DFT results

With r2SCAN+rVV10 with HSE06 band edges, we obtain for rhenium at the molybdenum position (Re$_\text{Mo}$) in 2H-MoSe$_{2}$ (with the pure elements as reservoirs) (remark: not checked against measurements) a formation energy with Fermi level in mid gap of 1.50 eV and a most stable charge with Fermi level in mid gap of 1 e.